We ran vdW-DF-C09 on a (110) slab of GaAs (4.0 Å slab) and found that its EA is 3.58 eV. When it is measured, the electron affinity is 4.07 eV (single crystal, (110) face, photoelectric threshold minus gap).
We ran PBE on an isolated sheet of orthorhombic PbSe [Cmcm, No. 63] (2 monolayers) and found that its EA is 3.35 eV. In the lab, PbSe (Fm-3m) shows an electron affinity of 4.2 eV.
When a sheet of Sb4S3Te3 [C2/m] (1 layer) is calculated with PBE+D3(BJ), the EA is 4.56 eV.
When a (010) slab of orthorhombic TiSiO4 [Cmmm, No. 65] (15.7 Å slab) is calculated with vdW-DF-cx, the EA is 6.65 eV.
We ran HSE06@PBE on an isolated sheet of rhombohedral ordered GaTe0.5Se0.5 [R3m, No. 160] (layer number N = 1) (remark: doubtful) and found that its EA is 3.50 eV.
We ran PBE on a (11-20) slab of trigonal ordered Zn0.5Hg0.5S0.5Te0.5 [P3m1, No. 156] (4.3 Å slab) and found that its EA is 3.75 eV.
We ran PBE+D3(BJ) on an isolated sheet of rhombohedral Hf3S5Se [R3, No. 146] (layer number N = 1) and found that its EA is 5.08 eV.
When a thin (110)-oriented layer of InP (roughly 10 Å in thickness, outermost P sites occupied by Sb) is calculated with PBEsol, the EA is 4.01 eV.
When a (110) slab of cubic BAs [F-43m, No. 216] (16.9 Å slab) is calculated with PBE+D3(BJ), the EA is 4.69 eV.
When a (11-20) slab of rhombohedral ordered Mg0.2Zn0.8S0.2Se0.8 [R3m, No. 160] (6.1 Å slab) is calculated with BLYP, the EA is 3.10 eV.
When a (010) slab of fergusonite LuTaO4 [C2/c, No. 15] (5.4 Å slab) is calculated with PBE, the EA is 3.16 eV.
We ran PBE+D3(BJ) on a (010) slab of orthorhombic Al3PAsSb [Imm2, No. 44] (8.2 Å slab) and found that its EA is 4.29 eV.
We ran PBE+D3 on a (11-20) slab of rhombohedral NaLaO2 [R-3m, No. 166] (7.3 Å slab) and found that its EA is 0.58 eV.
When a (100) slab of orthorhombic GeTe [Pnma, No. 62] (18.0 Å slab) is calculated with PBE+SOC, the EA is 3.60 eV. As measured, GeTe (R3m) has an electron affinity of 4.2 eV (2e+20 carriers per cm³, from Al-Al2O3-GeTe junction, tunnelling).
We ran PBEsol on the (11-20) surface of SrSnMoO6 [P312] (8.0 Å film) and found that its EA is 5.62 eV.
We ran LDA on an isolated sheet of CrSiS3 (remark: not the ground state) and found that its EA is 5.06 eV.
We ran HSE03 on an isolated sheet of ZrSn2Se3S3 (remark: doubtful) and found that its EA is 5.57 eV.
We ran LDA on an isolated sheet of trigonal MoSeTe [P-3m1, No. 164] (2 monolayers) and found that its EA is 4.68 eV.
When the (11-20) surface of ScGaN2 [P3m1] (6.7 Å film) is calculated with LDA, the EA is 2.79 eV.
We ran HSE06 on an isolated sheet of t-BaSnF4 (2 monolayers) (remark: doubtful: the step to a band edge, which was taken from another method's bands, may not hold here) and found that its EA is 1.89 eV.
We ran PBEsol on a (110) slab of chalcopyrite CuGaSe2 (5.9 Å slab) and found that its EA is 4.76 eV. Measurements on CuGaSe2 (I-42d) find an electron affinity of 4 eV.
We ran r2SCAN on a (11-20) slab of rhombohedral ordered Ga0.5Al0.5P [R3m, No. 160] (5.8 Å slab) and found that its EA is 5.03 eV.
We ran PBE on a (0001) slab of A-type Lu2O3 (11.5 Å slab) and found that its EA is 2.75 eV. Experimentally, Lu2O3 (Ia-3) has an electron affinity of 2 eV.
When a sheet of Sb2Se3 [Pnma] (2 layers) is calculated with r²SCAN+D3(BJ)-ATM, the EA is 4.17 eV. Measurements on Sb2Se3 (Pnma) find an electron affinity of 4.15 eV.